Computed values

According to r2SCAN+SOC + Boltzmann transport with a constant relaxation time, YPdSn [Pnma] (r2SCAN structure, axes b < a < c) (remark: the same calculation in r2SCAN missed its lab check on Hall coefficients for a constant mean free path; a component's sign depends on the scattering that is assumed) has an ordinary low-field Hall coefficient RH for B ∥ a at 295 K (negative for electrons) of 8.71 ×10⁻¹⁰ m³/C, an ordinary RH at 295 K (H ∥ b, low-field limit, negative if electron-like) of 0.751 ×10⁻¹⁰ m³/C, an ordinary part of the weak-field Hall coefficient at 295 K for H//c (RH < 0 if electron-like) of 3.47 ×10⁻¹⁰ m³/C and a 295 K ordinary Hall coeff. (low field, avg. over directions, − for electrons, + for holes) of 4.31 ×10⁻¹⁰ m³/C. At the PBEsol + Boltzmann transport with a constant relaxation time level, Hf3Cu4Si2 [P-62m] (r2SCAN structure) (remark: the same calculation in r2SCAN missed its lab check on Hall coefficients for a constant mean free path; the mean Hall coefficient's sign depends on the scattering that is assumed) shows an ordinary low-field Hall coefficient RH for B ∥ a at 295 K (negative for electrons) of -3.25 ×10⁻¹⁰ m³/C, an ordinary part of the weak-field Hall coefficient at 295 K for H//c (RH < 0 if electron-like) of 4.06 ×10⁻¹⁰ m³/C and a 295 K ordinary Hall coeff. (low field, avg. over directions, − for electrons, + for holes) of -0.813 ×10⁻¹⁰ m³/C. According to r2SCAN + Boltzmann transport with a constant mean free path, OsSi₂ [No. 12] (structure optimized with r2SCAN, axes chosen so that a > c > b) (remark: this method missed its lab check; it has a gap, or nearly one, in some functional, so may be no metal; a component's sign depends on the scattering that is assumed; the bands' parts of the mean Hall coefficient nearly cancel, so unequal scattering could change even its sign; so anisotropic that a polycrystal's value can lie far from the mean) has a 295 K ordinary Hall coeff. (low field, avg. over directions, − for electrons, + for holes) of -1.20 ×10⁻¹⁰ m³/C. According to HSE06 + Boltzmann transport with a constant mean free path, SrAu2 [Imma] (r2SCAN structure, axes a < b < c) (remark: the same calculation in r2SCAN missed its lab check) has an ordinary low-field Hall coefficient RH for B ∥ a at 295 K (negative for electrons) of -3.74 ×10⁻¹⁰ m³/C, an ordinary RH at 295 K (H ∥ b, low-field limit, negative if electron-like) of -1.96 ×10⁻¹⁰ m³/C, an ordinary part of the weak-field Hall coefficient at 295 K for H//c (RH < 0 if electron-like) of -3.62 ×10⁻¹⁰ m³/C and a 295 K ordinary Hall coeff. (low field, avg. over directions, − for electrons, + for holes) of -3.10 ×10⁻¹⁰ m³/C.